Calculated properties

compound; symmetry; case; method; remark; result
Zr-Ti-Co-Cu compound Zr₂TiCo₃Cu₆; Fmmm; -; HISS; -; calculated band gap 0.00 eV
Fe-Pt-Ni compound FePt₆Ni; P4/mmm; +2% biaxial strain in (001), no Poisson relaxation; PBEsol; -; "mean NN distance 2.736 Å; shortest Fe–neighbor distance in the first coordination shell 2.734 Å; longest Fe bond length in the first coordination shell 2.770 Å"
PtNi6Au; P4/mmm; -; r2SCAN; -; "mean density of states in a window of roughly ±0.2 eV centred on E_F 1.289 states/eV per atom; spin polarization near E_F -76.08 %; largest local spin magnetic moment μ_spin 0.799 μB"
hafnium gallium carbide (Hf₂GaC); R3m; -; HSE06; doubtful: the average over energy may be far from the value at the Fermi level itself, and can even change the other way; mean density of states in a window of roughly ±0.2 eV centred on E_F 0.188 states/eV per atom
Mn-Cu-In compound Mn₂CuIn₃; P4/mmm; -; SOGGA; -; "mean density of states in a window of roughly ±0.2 eV centred on E_F 0.486 states/eV per atom; spin polarization near E_F -15.31 %; largest local spin magnetic moment μ_spin 3.017 μB"
AlIn₃P₃As; P3m1; -; PBEsol; -; harmonic mean of the directional hole effective masses 0.156 m_e
InSc4N5; R-3m; -; r2SCAN+rVV10; doubtful: it includes the strain energy of another functional's geometry; ΔH_f -1.82 eV/atom
Nb₆HfC₂N₅; Imm2; -; HSE06; -; atomic volume 10.9 Å³/atom
Ta-Cr compound Ta₁₁Cr; Cmmm; at 4 gigapascals; r2SCAN; -; mean density of states in a window of roughly ±0.4 eV centred on E_F 1.174 states/eV per atom
NbHfSTe3; P3m1; -; r2SCAN+rVV10; -; ΔH_f -0.85 eV/atom
Ti3NbSi2; Cmcm; -; PET-OMat-S (machine-learned potential); -; bulk modulus B 152 GPa
W-Co-Pt compound WCoPt₂; I4/mmm; alternating spin-up and spin-down (101) planes; r2SCAN; -; "mean density of states in a window of roughly ±0.4 eV centred on E_F 0.735 states/eV per atom; largest local spin magnetic moment μ_spin 1.613 μB"
tungsten tantalum selenide (WTa₂Se₆); P6̄m2; -; r2SCAN; -; mean density of states in a window of roughly ±0.2 eV centred on E_F 0.537 states/eV per atom
Nb-Ru-Mo compound Nb₄Ru₂Mo₃; P3̄m1; -; r2SCAN; -; atomic volume 16.2 Å³/atom
Te₃As₄; R3̄m; -; r2SCAN+D3(BJ); -; "unit-cell parameter a 3.967 Å; cell length c 79.48 Å; crystallographic density D_x 6.279 g cm⁻³; mean NN distance 2.765 Å"
Nb-Pt-Ag-Pd compound NbPtAg₃Pd; Pm; ordered Amm2 structure; LDA; doubtful: it includes the strain energy of another functional's geometry; energy relative to the Pm ordering -5.025 meV per atom